RbLiWO<sub>4</sub>(100) surface in No. 82, thickness t = 11.5 Å by PBEsol → VBM depth below vacuum 6.74 eV
Cd4HgS3Se2 in R3m, (010) surface, 6.3 Å film by HLE16 → VBM depth below vacuum 7.23 eV
K<sub>2</sub>NaIrH<sub>6</sub>(110) surface in No. 225, thickness t = 8.5 Å by HSE06 → VBM depth below vacuum 5.06 eV
In<sub>2</sub>Po<sub>5</sub> in No. 12, 2D sheet, number of layers: 2 by LDA → VBM depth below vacuum 4.50 eV
Mo<sub>2</sub>RuTe<sub>4</sub>(001) surface in No. 2, thickness t = 14.1 Å by PBEsol → VBM depth below vacuum 4.73 eV
AgZnPO4 in I-4, (100) surface, 7.7 Å film by HSEsol → VBM depth below vacuum 8.02 eV
LiInSi<sub>2</sub>O<sub>6</sub>(001) surface in No. 15, thickness t = 7.6 Å by r²SCAN+D4 → VBM depth below vacuum 6.25 eV
HfTiSe4 in C2/m, sheet, 2 layers by r²SCAN+D3(BJ) → VBM depth below vacuum 5.57 eV